| compound | system | functional | remark | quadrupole coupling C_Q of ¹⁷O [MHz] |
|---|---|---|---|---|
| InGaZnO4 quenched into the amorphous state at 3 K ps⁻¹ | O atom (bonded to 1 In, 2 Ga and 1 Zn; 2.74 Å from the defect) at an O vacancy (charge 0; the missing O was bonded to 1 In, 1 Ga and 2 Zn; nearest metals Ga at 1.6 Å, Zn at 1.9 Å, Zn at 2.5 Å, In at 2.5 Å and Ga at 3.5 Å) | HSE06 on r2SCAN geometries | such values missed their lab check; a learned potential made the glass | -3.83 |